First-principles data

LAK run on trigonal NiCo2Mo2Si4 [P3m1], +3% biaxial strain in the (0001) plane finished: theoretical energy band gap = 0.00 eV